Task: estimate the HSE06 result for intermetallic V3In (#223) (remark: doubtful: the cell is unstable against strain in DFT).
Answer: elastic tensor component C11 -506.8 GPa, elastic tensor component C12 507.7 GPa and elastic tensor component C44 -65.34 GPa

Q: What does PET-OMAD-S (machine-learned potential) give for intermetallic Zn5GaSn (#123)?
A: The elastic tensor component C11 is 99.81 GPa, the elastic tensor component C12 is 47.02 GPa, the elastic tensor component C13 is 55.75 GPa, the elastic tensor component C33 is 84.04 GPa and the elastic tensor component C44 is -14.68 GPa.

Q: What does PBEsol give for double perovskite GeLa2MgO6 (remark: doubtful: the cell is unstable against strain in DFT)?
A: The elastic tensor component C11 is 247.2 GPa, the elastic tensor component C12 is 149.0 GPa, the elastic tensor component C13 is 93.05 GPa, the elastic tensor component C33 is 305.1 GPa and the elastic tensor component C44 is 35.34 GPa.

Q: What does PET-MAD-S 1.6 (machine-learned potential) give for LaInS2 (R-3m)?
A: The elastic tensor component C11 is 50.87 GPa, the elastic tensor component C12 is 12.31 GPa, the elastic tensor component C13 is 19.92 GPa, the elastic tensor component C33 is 116.8 GPa and the elastic tensor component C44 is -6.18 GPa.

Task: estimate the PET-OMAD-S (machine-learned potential) result for ordered LaIn0.75Ga0.25 (#166).
Answer: elastic tensor component C11 75.28 GPa, elastic tensor component C12 54.52 GPa, elastic tensor component C13 29.74 GPa, elastic tensor component C33 105.9 GPa and elastic tensor component C44 1.30 GPa

Task: estimate the SevenNet-l3i5 (machine-learned potential) result for Bi2In2S (R-3m) (remark: doubtful: it relaxed to a cell whose proportions differ from the given one's by over 8%).
Answer: elastic tensor component C11 14.97 GPa, elastic tensor component C12 57.05 GPa, elastic tensor component C13 44.30 GPa, elastic tensor component C33 91.63 GPa and elastic tensor component C44 -88.27 GPa

Q: What does MACE-MPA-0 (machine-learned potential) give for intermetallic MoCuAl4 (#123) (remark: doubtful: it relaxed to a cell whose proportions differ from the given one's by over 8%)?
A: The elastic tensor component C11 is 73.65 GPa, the elastic tensor component C12 is 129.0 GPa, the elastic tensor component C13 is 85.13 GPa, the elastic tensor component C33 is 148.5 GPa and the elastic tensor component C44 is 63.97 GPa.

Q: What does PBEsol give for Bi2BrS4Tm (#123) (remark: doubtful: the cell is unstable against strain in DFT)?
A: The elastic tensor component C11 is 75.22 GPa, the elastic tensor component C12 is 67.10 GPa, the elastic tensor component C13 is 23.30 GPa, the elastic tensor component C33 is 64.92 GPa and the elastic tensor component C44 is -33.99 GPa.